Simulation summary

r²SCAN gives Ti5HgPbB8 (P3m1) a formation energy of -0.8 eV/atom.

r2SCAN+rVV10 gives KScO2 (R-3m) a net magnetic moment of 0.0 μB/atom.

r2SCAN+rVV10 gives CdZn3Sn4N8 (P-4) a volume of 14 Å³/atom.

r2SCAN+rVV10 gives the (01-15) surface of Na2ScSbSe4 (R-3m) an ionization energy of 4.6 eV.

PBEsol gives CaLaRh2Al4 (P21/m) a volume of 19 Å³/atom.

HSEsol predicts that Al31Bi2Sb15As16 (P1) has a computed band gap of 0.6 eV.

r²SCAN predicts that Na2Zn3Sn2S8 (Pc) has a volume of 24 Å³/atom.

r²SCAN predicts that AuHf30SnC15TeBr28 (Cm) has a net magnetic moment of 0.0 μB/atom.

r²SCAN predicts that Co2AlGe (Pmma) has a density of 7.76 g/cm³, an energy above competing phases of 75 meV/atom, a cohesive energy of 4.48 eV/atom and a states at Fermi level of 0.28 per eV per atom.

r2SCAN+rVV10 predicts that ZrTe2 (P63mc) has a volume of 31 Å³/atom.

r²SCAN gives W27C26O (P-6m2) (treated as non-magnetic) a formation energy of -0.2 eV/atom.

HSE06 predicts that orthorhombic YF3 (Pnma) has a computed band gap of 10.3 eV.

r²SCAN gives Zn3BeAlAsS4 (P1) a net magnetic moment of 0.0 μB/atom.

LDA predicts that Cs6Sc8O15 (C2/m) has a net magnetic moment of 0.0 μB/atom.

r²SCAN gives Ca2Ni3 (R-3m) a density of 3.81 g/cm³, an energy above competing phases of 29 meV/atom, a cohesive energy of 3.71 eV/atom and a states at Fermi level of 0.71 per eV per atom.

r²SCAN gives Mg2Sn3O8 (P63mc) a net magnetic moment of 0.0 μB/atom.